Calculated properties

Q: What does r²SCAN+rVV10 give for polar orthorhombic (Pca2_1) ZrO<sub>2</sub>, Ga on 3.12% of cation sites, Sc on 3.12% of cation sites, compensating O vacancies on 1.56% of O sites (stress-free, one quasi-random Zr30GaScO63 cell, uniform polarization reversal with oxygen crossing the cation planes, through Pbcm) (remark: this method missed its lab check; real films switch at far lower fields)?
A: The intrinsic coercive field from the path's steepest slope (forward) is 13.3 MV/cm and the intrinsic coercive field from the path's steepest slope (backward) is 13.1 MV/cm.

Task: estimate the DFT (PBEsol) result for wurtzite-type AlN with boron substituted on 8.33% of the cation sites ((0001) film at -1% biaxial strain, one quasi-random Al44B4N48 cell, uniform polarization reversal through the layered hexagonal structure) (remark: the same calculation in r2SCAN+rVV10 missed its lab check; real films switch at far lower fields).
Answer: intrinsic coercive field from the path's steepest slope (forward) 38.2 MV/cm and intrinsic coercive field from the path's steepest slope (backward) 38.4 MV/cm

Q: What does r²SCAN+rVV10 give for polar Pca2₁ ZrO<sub>2</sub> containing Mg on 3.12% of cation sites together with compensating O-site vacancies on 1.56% of O sites ((111) film at +3% biaxial strain, one quasi-random Zr31MgO63 cell, uniform polarization reversal with the polar and spacer layers swapping roles) (remark: this method missed its lab check; the polar phase is strongly distorted; real films switch at far lower fields)?
A: The intrinsic coercive field from the path's steepest slope (forward) is 8.2 MV/cm and the intrinsic coercive field from the path's steepest slope (backward) is 4.6 MV/cm.

Task: estimate the DFT (r2SCAN) result for polar o-phase (Pca21) Hf<sub>0.75</sub>Zr<sub>0.25</sub>O<sub>2</sub> containing uncompensated O vacancies at a site concentration of 4.69% (stress-free, one quasi-random Hf24Zr8O61 cell, uniform polarization reversal with oxygen crossing the cation planes, through Pbcm) (remark: the same calculation in r2SCAN+rVV10 missed its lab check; real films switch at far lower fields).
Answer: intrinsic coercive field from the path's steepest slope (forward) 16.1 MV/cm and intrinsic coercive field from the path's steepest slope (backward) 15.0 MV/cm

Q: What does DFT-LDA give for polar o-phase (Pca21) HfO<sub>2</sub> containing uncompensated O vacancies at a site concentration of 4.69% (stress-free, Hf32O61 cell, uniform polarization reversal with the polar and spacer layers swapping roles) (remark: the same calculation in r2SCAN+rVV10 missed its lab check; real films switch at far lower fields)?
A: The intrinsic coercive field from the path's steepest slope (forward) is 19.2 MV/cm and the intrinsic coercive field from the path's steepest slope (backward) is 12.9 MV/cm.

Task: estimate the DFT-LDA result for o-HfO<sub>2</sub> (Pca2₁, polar) ((011) film at -1% biaxial strain, uniform polarization reversal through the tetragonal structure) (remark: the same calculation in r2SCAN+rVV10 missed its lab check; real films switch at far lower fields).
Answer: intrinsic coercive field from the path's steepest slope (forward) 18.9 MV/cm and intrinsic coercive field from the path's steepest slope (backward) 18.8 MV/cm

Task: estimate the DFT (r2SCAN) result for wurtzite GaN with 4.17% Ca and 4.17% Ti on the cation sublattice (stress-free, one quasi-random Ga44Ca2Ti2N48 cell, uniform polarization reversal through the layered hexagonal structure) (remark: the same calculation in r2SCAN+rVV10 missed its lab check; real films switch at far lower fields).
Answer: intrinsic coercive field from the path's steepest slope (forward) 37.0 MV/cm and intrinsic coercive field from the path's steepest slope (backward) 36.8 MV/cm

Q: What does DFT-LDA give for wurtzite-type Al<sub>0.67</sub>Sc<sub>0.33</sub>N with indium substituted on 2.08% of the cation sites (stress-free, one quasi-random Al31Sc16InN48 cell, uniform polarization reversal through the layered hexagonal structure) (remark: the same calculation in r2SCAN+rVV10 missed its lab check; real films switch at far lower fields)?
A: The intrinsic coercive field from the path's steepest slope (forward) is 8.6 MV/cm and the intrinsic coercive field from the path's steepest slope (backward) is 8.5 MV/cm.

Task: estimate the r²SCAN+rVV10 result for wurtzite AlN with a Sc cation site fraction of 16.7% and every dopant column along c fully occupied (stress-free, Al40Sc8N48 cell, uniform polarization reversal through the layered hexagonal structure) (remark: this method missed its lab check; real films switch at far lower fields).
Answer: intrinsic coercive field from the path's steepest slope (forward) 23.9 MV/cm and intrinsic coercive field from the path's steepest slope (backward) 23.9 MV/cm

Q: What does r²SCAN+rVV10 give for wurtzite-type AlN with lutetium substituted on 33.3% of the cation sites ((0001) film at -3% biaxial strain, one quasi-random Al32Lu16N48 cell, uniform polarization reversal through the layered hexagonal structure) (remark: this method missed its lab check; real films switch at far lower fields)?
A: The intrinsic coercive field from the path's steepest slope (forward) is 43.7 MV/cm and the intrinsic coercive field from the path's steepest slope (backward) is 44.8 MV/cm.

Q: What does DFT-LDA give for polar Pca2₁ Hf<sub>0.5</sub>Zr<sub>0.5</sub>O<sub>2</sub> containing Gd on 6.25% of cation sites together with compensating O-site vacancies on 1.56% of O sites ((111) film at 0% biaxial strain, one quasi-random Hf15Zr15Gd2O63 cell, uniform polarization reversal through the tetragonal structure) (remark: the same calculation in r2SCAN+rVV10 missed its lab check; real films switch at far lower fields)?
A: The intrinsic coercive field from the path's steepest slope (forward) is 9.5 MV/cm and the intrinsic coercive field from the path's steepest slope (backward) is 8.1 MV/cm.

Q: What does r²SCAN+rVV10 give for cerium-doped HfO<sub>2</sub> in the polar Pca2_1 phase, Ce on 6.25% of cation sites (stress-free, one quasi-random Hf30Ce2O64 cell, uniform polarization reversal through the tetragonal structure) (remark: this method missed its lab check; real films switch at far lower fields)?
A: The intrinsic coercive field from the path's steepest slope (forward) is 17.1 MV/cm and the intrinsic coercive field from the path's steepest slope (backward) is 16.7 MV/cm.

Q: What does DFT-LDA give for polar Pca2₁ ZrO<sub>2</sub> containing Mn on 3.12% of cation sites together with compensating O-site vacancies on 1.56% of O sites (stress-free, one quasi-random Zr31MnO63 cell, uniform polarization reversal through the tetragonal structure) (remark: the same calculation in r2SCAN+rVV10 missed its lab check; real films switch at far lower fields)?
A: The intrinsic coercive field from the path's steepest slope (forward) is 8.5 MV/cm and the intrinsic coercive field from the path's steepest slope (backward) is 7.1 MV/cm.

Q: What does DFT (PBEsol) give for polar orthorhombic (Pca21) Hf0.5Zr0.5O2 with Y on 6.25% of the cation sites and compensating vacancies on 1.56% of the O sites ((001) film at +2% biaxial strain, one quasi-random Hf15Zr15Y2O63 cell, uniform polarization reversal with the polar and spacer layers swapping roles) (remark: the same calculation in r2SCAN+rVV10 missed its lab check; probably an upper bound; real films switch at far lower fields)?
A: The intrinsic coercive field from the path's steepest slope (forward) is 27.3 MV/cm and the intrinsic coercive field from the path's steepest slope (backward) is 28.9 MV/cm.

Q: What does DFT-LDA give for Pca2₁ HfO<sub>2</sub> with La on 12.5% and Mo on 6.25% of the cation sites (stress-free, one quasi-random Hf26La4Mo2O64 cell, uniform polarization reversal with the polar and spacer layers swapping roles) (remark: the same calculation in r2SCAN+rVV10 missed its lab check; real films switch at far lower fields)?
A: The intrinsic coercive field from the path's steepest slope (forward) is 9.1 MV/cm and the intrinsic coercive field from the path's steepest slope (backward) is 4.8 MV/cm.

Task: estimate the DFT-LDA result for the wurtzite polymorph of ZnO ((0001) film at +1% biaxial strain, uniform polarization reversal through the layered hexagonal structure) (remark: the same calculation in r2SCAN+rVV10 missed its lab check; real films switch at far lower fields).
Answer: intrinsic coercive field from the path's steepest slope (forward) 25.5 MV/cm and intrinsic coercive field from the path's steepest slope (backward) 25.4 MV/cm

Task: estimate the DFT (r2SCAN) result for wurtzite-type Al<sub>0.67</sub>Sc<sub>0.33</sub>N with gallium substituted on 16.7% of the cation sites ((0001) film at +1% biaxial strain, one quasi-random Al24Sc16Ga8N48 cell, uniform polarization reversal through the layered hexagonal structure) (remark: the same calculation in r2SCAN+rVV10 missed its lab check; real films switch at far lower fields).
Answer: intrinsic coercive field from the path's steepest slope (forward) 20.5 MV/cm and intrinsic coercive field from the path's steepest slope (backward) 20.5 MV/cm

Q: What does r²SCAN+rVV10 give for germanium-doped Hf<sub>0.5</sub>Zr<sub>0.5</sub>O<sub>2</sub> in the polar Pca2_1 phase, Ge on 6.25% of cation sites ((001) film at 0% biaxial strain, one quasi-random Hf15Zr15Ge2O64 cell, uniform polarization reversal through the tetragonal structure) (remark: this method missed its lab check; the tetragonal structure is distorted; real films switch at far lower fields)?
A: The intrinsic coercive field from the path's steepest slope (forward) is 8.4 MV/cm and the intrinsic coercive field from the path's steepest slope (backward) is 9.4 MV/cm.

Task: estimate the DFT (r2SCAN) result for the polar Pca2₁ phase of HfO<sub>2</sub> with 3.12 cat.% V and N on 1.56% of anion sites (stress-free, one quasi-random Hf31VO63N cell, uniform polarization reversal with the polar and spacer layers swapping roles) (remark: the same calculation in r2SCAN+rVV10 missed its lab check; real films switch at far lower fields).
Answer: intrinsic coercive field from the path's steepest slope (forward) 16.4 MV/cm and intrinsic coercive field from the path's steepest slope (backward) 16.7 MV/cm

Q: What does DFT (PBEsol) give for silicon-doped HfO<sub>2</sub> in the polar Pca2_1 phase, Si on 6.25% of cation sites (stress-free, one quasi-random Hf30Si2O64 cell, uniform polarization reversal through the tetragonal structure) (remark: the same calculation in r2SCAN+rVV10 missed its lab check; the tetragonal structure is distorted; real films switch at far lower fields)?
A: The intrinsic coercive field from the path's steepest slope (forward) is 10.8 MV/cm and the intrinsic coercive field from the path's steepest slope (backward) is 20.8 MV/cm.

Task: estimate the r²SCAN+rVV10 result for wurtzite AlN with 8.33% Ca and 8.33% Si on the cation sublattice ((0001) film at 0% biaxial strain, one quasi-random Al40Ca4Si4N48 cell, uniform polarization reversal through the layered hexagonal structure) (remark: this method missed its lab check; real films switch at far lower fields).
Answer: intrinsic coercive field from the path's steepest slope (forward) 41.1 MV/cm and intrinsic coercive field from the path's steepest slope (backward) 41.8 MV/cm

Task: estimate the DFT-LDA result for polar Pca2₁ HfO<sub>2</sub> containing Al on 6.25% of cation sites together with compensating O-site vacancies on 1.56% of O sites ((001) film at 0% biaxial strain, one quasi-random Hf30Al2O63 cell, uniform polarization reversal through the tetragonal structure) (remark: the same calculation in r2SCAN+rVV10 missed its lab check; the tetragonal structure is distorted; real films switch at far lower fields).
Answer: intrinsic coercive field from the path's steepest slope (forward) 12.4 MV/cm and intrinsic coercive field from the path's steepest slope (backward) 9.3 MV/cm

Q: What does DFT-LDA give for polar Pca2₁ ZrO<sub>2</sub> containing Nd on 6.25% of cation sites together with compensating O-site vacancies on 1.56% of O sites (stress-free, one quasi-random Zr30Nd2O63 cell, uniform polarization reversal with the polar and spacer layers swapping roles) (remark: the same calculation in r2SCAN+rVV10 missed its lab check; real films switch at far lower fields)?
A: The intrinsic coercive field from the path's steepest slope (forward) is 7.2 MV/cm and the intrinsic coercive field from the path's steepest slope (backward) is 5.5 MV/cm.

Q: What does DFT (PBEsol) give for polar Pca2₁ Hf<sub>0.5</sub>Zr<sub>0.5</sub>O<sub>2</sub> containing Sc on 6.25% of cation sites together with compensating O-site vacancies on 1.56% of O sites ((111) film at +3% biaxial strain, one quasi-random Hf15Zr15Sc2O63 cell, uniform polarization reversal through the tetragonal structure) (remark: the same calculation in r2SCAN+rVV10 missed its lab check; real films switch at far lower fields)?
A: The intrinsic coercive field from the path's steepest slope (forward) is 4.6 MV/cm and the intrinsic coercive field from the path's steepest slope (backward) is 4.5 MV/cm.

Q: What does DFT (r2SCAN) give for polar orthorhombic (Pca21) Hf0.5Zr0.5O2 ((111) film at -1% biaxial strain, one quasi-random Hf16Zr16O64 cell, uniform polarization reversal through the tetragonal structure) (remark: the same calculation in r2SCAN+rVV10 missed its lab check; real films switch at far lower fields)?
A: The intrinsic coercive field from the path's steepest slope (forward) is 13.3 MV/cm and the intrinsic coercive field from the path's steepest slope (backward) is 13.9 MV/cm.

Q: What does DFT (r2SCAN) give for cerium-doped Hf<sub>0.5</sub>Zr<sub>0.5</sub>O<sub>2</sub> in the polar Pca2_1 phase, Ce on 6.25% of cation sites ((111) film at +3% biaxial strain, one quasi-random Hf15Zr15Ce2O64 cell, uniform polarization reversal through the tetragonal structure) (remark: the same calculation in r2SCAN+rVV10 missed its lab check; the tetragonal structure is no minimum here, so the path may pass by others; real films switch at far lower fields)?
A: The intrinsic coercive field from the path's steepest slope (forward) is 3.7 MV/cm and the intrinsic coercive field from the path's steepest slope (backward) is 6.7 MV/cm.

Q: What does DFT (r2SCAN) give for polar orthorhombic (Pca21) HfO2 with La on 6.25% of the cation sites, Ce on 3.12% of the cation sites and compensating vacancies on 1.56% of the O sites (stress-free, one quasi-random Hf29La2CeO63 cell, uniform polarization reversal with the polar and spacer layers swapping roles) (remark: the same calculation in r2SCAN+rVV10 missed its lab check; another path to the same state is lower; real films switch at far lower fields)?
A: The intrinsic coercive field from the path's steepest slope (forward) is 11.7 MV/cm and the intrinsic coercive field from the path's steepest slope (backward) is 9.6 MV/cm.

Task: estimate the r²SCAN+rVV10 result for polar Pca2₁ HfO<sub>2</sub> containing Mg on 3.12% of cation sites together with compensating O-site vacancies on 1.56% of O sites ((001) film at -3% biaxial strain, one quasi-random Hf31MgO63 cell, uniform polarization reversal with the polar and spacer layers swapping roles) (remark: this method missed its lab check; real films switch at far lower fields).
Answer: intrinsic coercive field from the path's steepest slope (forward) 17.6 MV/cm and intrinsic coercive field from the path's steepest slope (backward) 16.1 MV/cm

Q: What does DFT (PBEsol) give for wurtzite Al0.67Sc0.33N with Y on 8.33% of the cation sites ((0001) film at -2% biaxial strain, one quasi-random Al28Sc16Y4N48 cell, uniform polarization reversal through the layered hexagonal structure) (remark: the same calculation in r2SCAN+rVV10 missed its lab check; real films switch at far lower fields)?
A: The intrinsic coercive field from the path's steepest slope (forward) is 52.7 MV/cm and the intrinsic coercive field from the path's steepest slope (backward) is 49.0 MV/cm.

Q: What does r²SCAN+rVV10 give for titanium-doped ZrO<sub>2</sub> in the polar Pca2_1 phase, Ti on 18.8% of cation sites (stress-free, one quasi-random Zr26Ti6O64 cell, uniform polarization reversal through the tetragonal structure) (remark: this method missed its lab check; real films switch at far lower fields)?
A: The intrinsic coercive field from the path's steepest slope (forward) is 8.2 MV/cm and the intrinsic coercive field from the path's steepest slope (backward) is 7.6 MV/cm.

Q: What does DFT-LDA give for polar orthorhombic (Pca21) HfO2 with Sr on 6.25% of the cation sites and compensating vacancies on 3.12% of the O sites, with the dopants filling adjacent cation planes in turn, normal to the polar phase's b axis (stress-free, Hf30Sr2O62 cell, uniform polarization reversal through the tetragonal structure) (remark: the same calculation in r2SCAN+rVV10 missed its lab check; the tetragonal structure is no minimum here, so the path may pass by others; real films switch at far lower fields)?
A: The intrinsic coercive field from the path's steepest slope (forward) is 17.2 MV/cm and the intrinsic coercive field from the path's steepest slope (backward) is 12.0 MV/cm.

Task: estimate the r²SCAN+rVV10 result for polar orthorhombic (Pca2_1) Hf<sub>0.5</sub>Zr<sub>0.5</sub>O<sub>2</sub>, Gd on 3.12% of cation sites, Sc on 3.12% of cation sites, compensating O vacancies on 1.56% of O sites (stress-free, one quasi-random Hf15Zr15GdScO63 cell, uniform polarization reversal with oxygen crossing the cation planes, through Pbcm) (remark: this method missed its lab check; real films switch at far lower fields).
Answer: intrinsic coercive field from the path's steepest slope (forward) 16.1 MV/cm and intrinsic coercive field from the path's steepest slope (backward) 16.8 MV/cm